LiGaSe2 (space group I-42d), (110) surface, 6.2 Å film by PBEsol → ionization potential (IP) 5.9 eV
zinc germanium arsenide (space group R3m), neutral interstitial Li atom, 28-atom supercell by PBEsol → density of electronic states g(E) within roughly 0.4 eV on either side of the Fermi level 0.172 states/eV per atom
MnNiAlSi (space group F-43m) by r2SCAN → density of electronic states g(E) within roughly 0.2 eV on either side of the Fermi level 0.463 states/eV per atom, average Fermi velocity 2.874 10⁵ m/s, spin polarization ratio near the Fermi energy 64.98 %, maximum local spin moment 0.281 μB
InGaSe2 (space group P3m1), two-dimensional structure, 3 layers thick by PBE+D3(BJ) → cleavage energy 0.3 J/m^2
ringwoodite (magnesium orthosilicate), neutral vacancy on the Si sublattice, 56-atom supercell by PBEsol → total spin moment per cell 4.001 μB, maximum local spin moment 0.587 μB
Ga2S2Se (space group Cc) by GW (G0W0 from PBEsol) → theoretical energy band gap 2.1 eV
GaAlN2(11-20) surface (space group P3m1), 4.7 Å thick film by LDA → ionization potential (IP) 5.8 eV
hexagonal lanthanum oxide(001) surface, 18.1 Å thick film by PBEsol → electron affinity χ 1.6 eV [experimental value: La2O3 (P-3m1): electron affinity = 1.9 eV]
InGa2AlSbAs3 (space group Cm) by LDA → mixing energy relative to InGa2AlSb4 and InGa2AlAs4 in the Cm structure 14.09 meV/atom
TiAg (space group P4/nmm) by PBE (remark: doubtful) → average Fermi velocity 3.876 10⁵ m/s
cubic Mo4GaS8(001) surface, 14.5 Å thick film by LDA (remark: doubtful) → work function Φ 5.1 eV
In5PAs4 (space group Cm), Zn at the In position (site 1 of 5), 6.67% Zn substitution by optB88-vdW → theoretical occupied-unoccupied gap 0.000 eV